Simulation summary

When K₃BiCd₂O₆ [C2/m] is calculated with r2SCAN, the bulk modulus K is 84 GPa.
We ran r2SCAN on Eu4Sb2O [I4/mmm] and found that its equilibrium crystal shape (ECS) elongation is 1, its flatness of the Wulff construction is 1.46, its surface area fraction of the dominant form on the equilibrium crystal shape is 36 %, its surface energy weighted by Wulff facet area fractions is 0.64 J/m², its energy of formation for a particle 5 nanometres in size is -1.661 eV/atom and its equilibrium crystal shape (ECS) sphericity Ψ is 0.90.
When Tl4CdI6 [P4/mnc] is calculated with r2SCAN+rVV10, the volumetric mass density is 6.94 g/cm^3, the signed distance to the hull of all other phases (positive above) is -13 meV per atom and the atomization energy per atom is 2.48 eV/atom.
When LiV₂N₃ (001) [Cmcm] is calculated with r2SCAN, the adsorption energy E_ads of H at the r2SCAN level is 0.08 eV, the adsorption energy E_ads of S at the r2SCAN level is 0.22 eV and the r2SCAN-calculated ΔΔE_ads(H − S) is -0.14 eV.
When cubic perovskite SrVO₃ is calculated with r2SCAN, the volumetric mass density is 5.47 g/cm^3, the signed distance to the hull of all other phases (positive above) is -15 meV per atom and the atomization energy per atom is 6.04 eV/atom.
When BaPO₃F [P2₁/c] is calculated with r2SCAN, the theoretical band gap E_g is 6.2 eV.
When Mg₄AuHg₃ [P4/mmm] is calculated with r2SCAN, the V/N is 20 Å^3/atom.
We ran r2SCAN on the (110) surface of Sr16Co7ScNb8O48 [Fm-3m] (no spin) (remark: may be polar) and found that its surface energy γ is 1.7 J/m².
We ran r2SCAN+rVV10 on Ca₃CuAg (010) [Pmc2₁] and found that its electron work function is 2.9 eV.
When the (100) surface of Hf3V3N [Fd-3m] is calculated with r2SCAN+rVV10, the surface energy γ is 2.6 J/m².
When Sr₅Bi₃O₁₂ (112̄) [P1̄] is calculated with r2SCAN, the ionization potential (IP) is 5.3 eV.
We ran the study of doping limits (r2SCAN, against HSE06's band edges) on hexagonal ZnS and found that its depth of the n-type pinning level below the bottom of the conduction band is 0.20 eV, its p-type doping limit above the VBM is -0.45 eV and its max(n-type doping limit below CBM, p-type doping limit above VBM) is 0.20 eV.